Simulation summary

Crystal, System, Theory, Remark, Result
a-InGaZnO4 (cooled at 270 K/ps) with interstitial H, 168-atom model no. 2, DFT-r2SCAN, a learned potential made the glass; not checked against measurements, "site-averaged energy over all O sites above the lowest-energy form found, q = +1 0.99 eV; standard deviation of the energy over all O sites, charge +1 0.40 eV"
amorphous SiO2 with 4.1 OH per 100 Å² of surface, "reaction O-[C4H12NSi]* + Hf(NO3)4 → O-Hf(NO3)3* + [C4H12NSi]NO3 at a full inhibitor layer of bis(dimethylamino)dimethylsilane (bound by SiMe2(NMe2)2 + H* → SiC4H12N* + C2H7N; 2.1 per nm²), less one molecule per cell,, surface cell area 1.45 nm²", r2SCAN+rVV10, not checked against measurements; one patch of a glass that a learned potential made; the reference layer relaxed to a lower form; the slab has a lower form, "transition-state energy relative to the separated reactants 1.04 eV; transition-state energy relative to the adsorbed state 1.95 eV; energy of the adsorbed products relative to the separated reactants -0.08 eV; reaction energy including product desorption, relative to the separated reactants 0.98 eV"